Simulation summary

| compound | space group | case | functional | remark | result |
|---|---|---|---|---|---|
| Al3As2Sb | P63mc | neutral Sb vacancy, 48-atom cell | DFT-HSE06 | doubtful | total magnetization of the cell 0.500 μ_B; largest local magnetic moment (spin contribution) 0.041 μ_B |
| Ba3SiO5 | I4/mcm | Cr substituting for Si, 1 in 4 | mBEEF | - | total magnetization of the cell 1.999 μ_B; largest local magnetic moment (spin contribution) 1.815 μ_B |
| CdI2-type S₂Si | - | Ru_Si, substitution level 1/9 | DFT-r2SCAN | - | total magnetization of the cell 2 μ_B; largest local magnetic moment (spin contribution) 1.158 μ_B |
| Ge₂MgO₇Zr | C2, No. 5 | Hᵢ⁰, 33-atom host supercell | DFT-r2SCAN | - | total magnetization of the cell 1 μ_B |
| Ba₂SnTiO₆ (barium tin titanium oxide) | Fm3̄m, No. 225 | P_O, x_P = 4.17% | PBEsol+SOC | - | total magnetization of the cell 0.999 μ_B; largest local magnetic moment (spin contribution) 0.309 μ_B; maximum on-site orbital magnetic moment (absolute value) 0.004 μ_B |
| GaSb (gallium antimonide) | - | Rh_Ga, substitution level 1/16 | OFR2 | doubtful: the moment doesn't fit the electron count, so bands are partly filled on this k-mesh | total magnetization of the cell 0.667 μ_B; largest local magnetic moment (spin contribution) 0.213 μ_B |
| Fe2ZnAl | P4/mmm | neutral Zn vacancy, 32-atom cell | DFT-HSE06 | doubtful | total magnetization of the cell 44.8 μ_B |
| CsY₂F₇ (cesium yttrium fluoride) | Cmmm, No. 65 | O_F (site 2 of 3), substitution level 1/21 | r2SCAN+D3(BJ) | - | total magnetization of the cell 1 μ_B; largest local magnetic moment (spin contribution) 0.897 μ_B |
| SnGeSSe3 | P3m1 | Sb substituting for Ge (next to 6 Se), 1 in 6 | rVV10 | doubtful | total magnetization of the cell 0.093 μ_B; largest local magnetic moment (spin contribution) 0.008 μ_B |
| LaNiO₃ (lanthanum nickel oxide) | Imma, No. 74 | Zn_Ni, substitution level 1/8 | DFT-HSE06 | - | total magnetization of the cell 6 μ_B; largest local magnetic moment (spin contribution) 1.548 μ_B |
| Sr₃CaIrO₆ (strontium calcium iridium oxide) | R3̄c, No. 167 | N_O, substitution level 1/24 | r2SCAN+D3(BJ)-ATM | - | total magnetization of the cell 5 μ_B; largest local magnetic moment (spin contribution) 0.664 μ_B |
| beta-B₄CuO₇ | - | Al_B (site 2 of 2), substitution level 1/16 | DFT-PBEsol | - | total magnetization of the cell 4 μ_B; largest local magnetic moment (spin contribution) 0.665 μ_B |
| Ba₃Ti₂PbO₉ (barium titanium lead oxide) | Amm2, No. 38 | Pbᵢ⁰, 30-atom host supercell | DFT-PBEsol | doubtful: the moment doesn't fit the electron count, so bands are partly filled on this k-mesh | total magnetization of the cell 0.889 μ_B; largest local magnetic moment (spin contribution) 0.075 μ_B |
| Sr₂HfPtO₆ (strontium hafnium platinum oxide) | C2/m, No. 12 | In_Hf, substitution level 1/4 | DFT-r2SCAN | doubtful: the moment doesn't fit the electron count, so bands are partly filled on this k-mesh | total magnetization of the cell 0.680 μ_B; largest local magnetic moment (spin contribution) 0.066 μ_B |
| Fr₂LaAgBr₆ (francium lanthanum silver bromide) | Fm3̄m, No. 225 | V_Br⁰, 40-atom host supercell | PBEsol+SOC | - | total magnetization of the cell 0.999 μ_B; largest local magnetic moment (spin contribution) 0.209 μ_B; maximum on-site orbital magnetic moment (absolute value) 0.002 μ_B |
| Ag₃Cu₃P₂S₈ | P1, No. 1 | Zn_Cu (site 2 of 3), substitution level 1/6 | r2SCAN+rVV10 | - | total magnetization of the cell 1 μ_B; largest local magnetic moment (spin contribution) 0.218 μ_B |
| Cs₃PdH₅ (cesium palladium hydride) | P4/mbm, No. 127 | V_Cs⁰ (10-fold site), 36-atom host supercell | DFT-HSE06 | doubtful | total magnetization of the cell 1 μ_B |
| CsK₂Br₃ (cesium potassium bromide) | P3̄m1, No. 164 | V_Cs⁰, 24-atom host supercell | DFT-r2SCAN | - | total magnetization of the cell 1 μ_B; largest local magnetic moment (spin contribution) 0.113 μ_B |
| CdGa₄O₇ (cadmium gallium oxide) | C2/c, No. 15 | Hg_Ga (site 2 of 2), substitution level 1/8 | DFT (LDA) | - | total magnetization of the cell 0.999 μ_B; largest local magnetic moment (spin contribution) 0.329 μ_B |
| B-Nb2O5 | C2/c | H substituting for O (next to 3 Nb), 1 in 20 | DFT (LDA) | - | total magnetization of the cell 0.929 μ_B; largest local magnetic moment (spin contribution) 0.441 μ_B |
| AlInPSb | P1, No. 1 | V_In⁰ (site 2 of 4), 32-atom host supercell | r2SCAN+D4 | doubtful: the moment doesn't fit the electron count, so bands are partly filled on this k-mesh | total magnetization of the cell 1.909 μ_B; largest local magnetic moment (spin contribution) 0.304 μ_B |
| AlSeI | C2/m | As substituting for Se, 1 in 12 | rVV10 | doubtful | total magnetization of the cell 0.190 μ_B; largest local magnetic moment (spin contribution) 0.029 μ_B |
| CdHg₄Zn₃S₈ (cadmium mercury zinc sulfide) | P3m1, No. 156 | V_Hg⁰ (site 2 of 4), 48-atom host supercell | r2SCAN+D3(BJ) | doubtful: the moment doesn't fit the electron count, so bands are partly filled on this k-mesh | total magnetization of the cell 0.657 μ_B; largest local magnetic moment (spin contribution) 0.105 μ_B |
| AsMnOSc | P4/nmm, No. 129 | V_O⁰, 32-atom host supercell | DFT-r2SCAN | doubtful | total magnetization of the cell 28.84 μ_B |
| vysotskite (PdS) | - | Mo_Pd (site 3 of 3), substitution level 1/16 | DFT-r2SCAN | - | total magnetization of the cell 3.926 μ_B; largest local magnetic moment (spin contribution) 2.437 μ_B |
| Cl₅Cs₂IrO | Cmcm, No. 63 | Se_O, substitution level 1/4 | r2SCAN+rVV10 | - | total magnetization of the cell 8 μ_B; largest local magnetic moment (spin contribution) 0.846 μ_B |
| paratellurite (O₂Te) | - | Ir_Te, substitution level 1/8 | SOGGA | - | total magnetization of the cell 1 μ_B; largest local magnetic moment (spin contribution) 0.579 μ_B |
| Li₃BiO₄ (lithium bismuth oxide) | P2/c, No. 13 | V_Li⁰ (site 2 of 3), 32-atom host supercell | DFT (LDA) | - | total magnetization of the cell 1 μ_B; largest local magnetic moment (spin contribution) 0.147 μ_B |
| AgP₂S₆V | - | Sb_P in a sheet, substitution level 1/4 | TASK | not the ground state | total magnetization of the cell 4 μ_B; largest local magnetic moment (spin contribution) 2.124 μ_B |
| BaOsF₆ (barium osmium fluoride) | R3̄m, No. 166 | La_Ba, substitution level 1/4 | r2SCAN+D3(BJ)-ATM | - | total magnetization of the cell 7 μ_B; largest local magnetic moment (spin contribution) 1.107 μ_B |
| palmierite-type O₈Sr₃V₂ | - | Na_V, substitution level 1/4 | DD-r2SCANH | - | total magnetization of the cell 4 μ_B; largest local magnetic moment (spin contribution) 0.996 μ_B |
| MgMnF4 | P21/c | O substituting for F (next to 1 Mg and 2 Mn), 1 in 24 | DFT (LDA) | - | total magnetization of the cell 1 μ_B; largest local magnetic moment (spin contribution) 4.845 μ_B |